Simulation summary

1. YAgCr2O8 [I-4, no. 82]: r2SCAN highest electromechanical coupling k² in the thickness-shear mode 0.1 %, highest transverse thin-film piezoelectric coefficient e_31,f 0.16 C m⁻², (e_31,f²/ε)_max 0.25 GPa
2. Mg4B6O12Se [I-43m, no. 217]: r2SCAN highest electromechanical coupling k² in the thickness-shear mode 3.5 %, highest transverse thin-film piezoelectric coefficient e_31,f 0.52 C m⁻², (e_31,f²/ε)_max 3.6 GPa